We ran DFT (LDA) on a neutral Si monovacancy (VSi) (next to 2 C) in Si3C [Cmcm] (supercell size: 32 atoms, chemical potential limit: C-rich) (remark: doubtful: it includes the strain energy of another functional's geometry) and found that its formation energy is 3.82 eV.
When a neutral Ta monovacancy (VTa) (4-fold site) in TaKO3 [C2/c] (40-atom supercell, elemental reference states) is calculated with PET-OMat-S (machine-learned potential), the formation energy is 10.61 eV.
We ran hybrid DFT (HSE06) on a neutral S monovacancy (VS) in ordered In0.75Ga0.25Te0.75S0.25 [Cm] (32-atom supercell, elemental reference states) (remark: doubtful: it includes the strain energy of another functional's geometry) and found that its formation energy is 2.05 eV.
When a neutral N interstitial in Ca2HfTaN4 [P2/m] (32-atom cell, from the pure elements) is calculated with DFT-PBEsol, the formation energy is 2.66 eV.
We ran PET-MAD-S 1.6 (machine-learned potential) on a neutral N monovacancy (VN) (site 1 of 2) in Ti5ScN6 [C2/m] (36-atom supercell, elemental reference states) and found that its formation energy is 2.99 eV.
We ran r2SCAN+D3(BJ) on a neutral Sb-on-S antisite (6-fold site) in InSbSTe2 [P1] (30-atom cell, from the pure elements) and found that its formation energy is 1.45 eV.
We ran hybrid DFT (HSE06) on a neutral Nb monovacancy (VNb) (next to 1 Ga, 2 Nb and 3 Sn) in Sn3Ga3Nb10 [P1] (32-atom supercell, elemental reference states) (remark: doubtful: it includes the strain energy of another functional's geometry) and found that its formation energy is 2.07 eV.
When a neutral Cu vacancy in Pd6AuCu2Sn3 [Pmmm] (24-atom cell, from the pure elements) is calculated with DFT (r2SCAN), the formation energy is 0.35 eV.
When a neutral C monovacancy (VC) (next to 2 Hf and 4 Ti) in ordered Hf0.2Ti0.8C [C2/m] (30-atom supercell, elemental reference states) is calculated with rev-vdW-DF2 (remark: doubtful: it includes the strain energy of another functional's geometry), the formation energy is 1.12 eV.
When a neutral Mg-on-Ba antisite defect (MgBa) in AuMgBa [P31m] (27-atom supercell, elemental reference states) is calculated with r2SCAN+SOC (remark: doubtful: it includes the strain energy of another functional's geometry), the formation energy is 0.71 eV.
We ran PET-OMat-S (machine-learned potential) on a neutral native Se interstitial (Se(i)) in ordered ZnS0.4Se0.2Te0.4 [I-4m2] (30-atom supercell, elemental reference states) and found that its formation energy is 1.55 eV.
When a neutral Ga monovacancy (VGa) (next to 3 P and 1 S) in Ga3In2P3S3 [Pm] (33-atom supercell, elemental reference states) is calculated with SevenNet-0+D3(BJ) (machine-learned potential), the formation energy is 2.74 eV.